Computed values

According to PBE0-D3(BJ)//ωB97X-D3(BJ), the gas-phase dissociative electron attachment e⁻ + InMe → In⁻ + CH3 (remark: not checked against measurements; an atom's spin-orbit lowering may be too small) has a minimum energy thermochemically required for the reaction at 0 K of 1.77 eV.
At the CCSD(T)//ωB97X-D3(BJ) level, gas-phase negative ion formation via e⁻ + RuOBr₄ → RuOBr₃ + Br⁻ (remark: not checked against measurements; some of this molecule's thresholds have a large triples correction) shows a minimum energy thermochemically required for the reaction at 0 K of -2.04 eV.
According to ωB97M-V//ωB97X-D3(BJ), the breakup of a free Al(OSiH₃) molecule into atomic aluminum and SiH₃O⁻ on electron capture (remark: not checked against measurements) has a minimum energy thermochemically required for the reaction at 0 K of 2.80 eV.
At the ωB97M-V//ωB97X-D3(BJ) level, the gas-phase ion-pair formation e⁻ + BMeF → BF⁺ + CH3⁻ + e⁻ (remark: not checked against measurements) shows a minimum energy thermochemically required for the reaction at 0 K of 13.08 eV.